additional B adatom on Rh(211) already carrying 11.2 B atoms/nm² (1.78 nm² cell) was studied in RPBE//rev-vdW-DF2 (remark: the same calculation in rev-vdW-DF2 missed its lab check on clean surfaces; the clean surface's cell may differ in width), where its shift in adsorption energy vs. the clean surface (positive if weaker) equals 0.77 eV. CH3CH2OH adsorbed on Ru(0001) precovered with 1.3 cod per nm² (1.59 nm² cell, cod: 1,5-cyclooctadiene) was studied in rev-vdW-DF2 (remark: this method missed its lab check on clean surfaces; the clean surface's cell may differ in width; it binds differently on the clean surface), where its shift in adsorption energy vs. the clean surface (positive if weaker) equals 0.15 eV. COOH adsorbed on Mo(110) precovered with 1.1 PhMe per nm² (1.75 nm² cell) was studied in RPBE//rev-vdW-DF2 (remark: the same calculation in rev-vdW-DF2 missed its lab check on clean surfaces; the clean surface's cell may differ in width), where its shift in adsorption energy vs. the clean surface (positive if weaker) equals 0.03 eV. Ru(tmm)(CO)3 adsorbed on Al-terminated RuAl(100) precovered with 22.3 Ru per nm² (1.61 nm² cell, tmm: trimethylenemethane) was studied in optB88-vdW//rev-vdW-DF2 (remark: the same calculation in rev-vdW-DF2 missed its lab check on clean surfaces; an adsorbed state may be short-lived; it may split as it lands; the search may have missed a lower arrangement of the layer; it binds differently on the clean surface), where its shift in adsorption energy vs. the clean surface (positive if weaker) equals -3.55 eV.